{"compound": "tetragonal UOI", "space_group": "P4/nmm", "system": "compare: mixture", "method": "GGA-PBE", "bandgap (GGA-PBE) [eV]": 0.15}
{"compound": "rhombohedral PdZnF6", "space_group": "R-3", "system": "compare: mixture", "method": "GGA-PBE", "bandgap (GGA-PBE) [eV]": 1.56}